Crystal & Symmetry & System & Theory & Result \\
\hline
IrPt & No. 129 & - & r²SCAN & formation energy 0.01 eV/atom \\
Cd3Te2Cl2 & No. 38 & - & r²SCAN+rVV10 & net magnetic moment 0.00 μB/atom \\
BaLa7As6SeS & No. 47 & - & r²SCAN+rVV10 & formation energy -1.97 eV/atom \\
Ti4O & Pmmm & (103) surface & r²SCAN & surface energy 2.34 J/m2 \\